Within r2SCAN meta-GGA, orthorhombic Cu₂GaNi₃ (space group Cmmm) is found to have a unit-cell parameter a of 3.674 Å, a b-axis length of 10.90 Å and a lattice parameter c of 3.346 Å.
Within LDA+SOC, monteponite (CdO) is found to have an average DOS within approximately ±0.4 eV of the Fermi level of 0.304 states/eV per atom.
Within DFT (PBEsol), MnIr5 (space group Cmmm) is found to have an enthalpy of formation of -0.1 eV atom⁻¹.
Within HSEsol, tetragonal InS₃Y₄ (space group I4/mmm) is found to have a computed band gap of 0.0 eV.
The (100) surface of LaCoN3 (space group P-1) (4.0 Å film) was studied in SevenNet-0 (machine-learned potential), where its surface energy per unit area equals 0.4 J/m2.
Within r2SCAN meta-GGA, a neutral In monovacancy (V(In)) in orthorhombic InNOZn (space group Pmc2₁) (relative to the pure elements, supercell of 32 atoms) is found to have an E_f of 5.7 eV.
hexagonal HgSnYb (space group P6₃mc) was studied in HSEsol (remark: doubtful), where its average DOS within approximately ±0.2 eV of the Fermi level equals 0.124 states/eV per atom.
Within HSE06 hybrid DFT, a neutral F vacancy (next to 1 Ca, 8 F, 1 Na and 2 Y) in NaCaYF6 (space group P3) (27-atom cell, from the pure elements) is found to have an E_f of 6.8 eV.
Neutral He in an interstitial position (Heᵢ) in trigonal F₆LiRu (space group P312) (24-atom simulation cell) was studied in DFT (PBEsol), where its computed largest spacing between adjacent energy levels near the Fermi level equals 0.972 eV and its computed occupied-unoccupied gap equals 0.972 eV.
Within AM05, monoclinic Cd₃S₃Te₂Zn₂ (010) (space group Cm) (4.2 Å thick film) is found to have an ionization potential (IP) of 5.7 eV.
monoclinic BiS₃Sb₂ScTe₃ (space group Pm) was studied in rev-vdW-DF2, where its harmonic average of the effective mass of holes over crystal directions equals 0.397 m0 and its ΔH_mix relative to Bi₂Sb₂S₃Te₃ (Pm) and Sc₂Sb₂S₃Te₃ (Pm) equals -7.643 meV per atom.
tetragonal Co₄Ge₆Sr (space group I-42m) was studied in DFT (PBEsol), where its bulk modulus K equals 133 GPa.